DFT results

Within PBEsol, A15 V3As in Pm-3n is found to have a phonon-limited resistivity along the most conductive direction at 300 K of 60.66 micro-ohm cm, a ratio of the resistivity along the least conductive direction to that along the most conductive of 1.00, a phonon contribution to the electrical resistivity at 77 K (Ziman formula) of 4.59 micro-ohm cm, a phonon-limited TCR at 300 K of 0.406 % per K, an electron mean free time in the Drude model at 300 K of 14.5 fs and a plasma frequency (PBEsol) of 2.36 eV.

Within the Bethe-Salpeter equation for an X-ray absorption spectrum (on r²SCAN's bands), CuBe2GaSe4 in I-4 (remark: at one of Be's 2 sites) is found to have a Be K-edge XANES first-peak cross section (BSE) of 9.90 Mb.

GeNi5 in P4/mmm was studied in r2SCAN, where its calculated E_g equals 0.00 eV.

O4SnTi in P-421m (temperature: 300) was studied in r²SCAN+U, where its κ_ph ∥ c (300 K, BTE, r2SCAN with Hubbard U) equals 11.48 W/m-K.

ZrTiC in C2/m was studied in r2SCAN, where its ΔE_f equals -0.70 eV atom⁻¹.

Within r2SCAN, CaGa4Sm in F-43m is found to have a density of 6.44 g/cm3, an energy above the lowest-energy combination of other phases of 158 meV atom⁻¹ and a density of states at the Fermi level of 0.49 per eV per atom.

Ba5In4S7Te4 in Imm2 was studied in perturbation theory (r²SCAN), where its ε_∞ (AMSET input) equals 5.8.

UNiIr2 in P4/mmm (wavelength: 633, thickness: 10) was studied in r²SCAN, for the best-conducting or the mean polarisation (remark: above a zero of ε1 at 0.66 eV that is too damped to count), where its first plasmon energy E_p (best-conducting or mean polarisation) equals 15.33 eV.

calcium digermanide in P-3m1 was studied in r²SCAN, from the Fermi surface, where its average plasma frequency ω_p equals 1.76 eV.

MgGeN2 in I-42d was studied in GIPAW in r²SCAN-L, on the structure from r²SCAN, where its ²⁵Mg NMR shift equals 69.9 ppm.

Within r²SCAN+rVV10, Ra3Sr3Sb2N2 in P63/mmc is found to have a ΔE_f of -1.01 eV atom⁻¹.

The (111) surface plane of Cd2Na13 in P-1 was studied in r²SCAN+rVV10, where its surface energy γ equals 0.32 J m-2.

h-RuScSi was studied in r2SCAN, where its product λ⟨ω²⟩ of EPC constant and mean square phonon frequency in r2SCAN, with any SOC correction equals 295 meV² and its logarithmic moment ω_log of the Eliashberg spectral function at the r2SCAN level, after any spin-orbit correction equals 26.1 meV.

LiNi3AlO5 in C2/m was studied in Boltzmann equation in r²SCAN+U, where its proportion of κ_lat due to intermode phonon tunnelling at 300 K (Boltzmann transport, r²SCAN+U) equals 7.07 % and its mean relative phonon linewidth at 300 K (r2SCAN+U) equals 1.9 %.

Within r2SCAN, the (10-10) surface of YAuS2 in P63/mmc is found to have a surface energy γ of 0.48 J m-2.

Within r²SCAN, harmonic, YAl7N8 in Cm is found to have a maximum phonon frequency (r2SCAN) of 878 1/cm, a lowest phonon frequency at cell-doubling wave vectors from r2SCAN (negative values denote imaginary modes) of 103 1/cm, an upper bound over lower bound of the lowest forbidden phonon frequency range (DFT-r2SCAN, 1 if there is none) of 1 and a C_V per unit volume at 298 K (r²SCAN, harmonic) of 2.338 MJ/(m³·K).